DFT results

TiNiCu2 in P4/nmm | MACE-MPA-0 (machine-learned potential) | K0 145 GPa
ZnNiMg in #74 | PET-OMat-S (machine-learned potential) | K0 93 GPa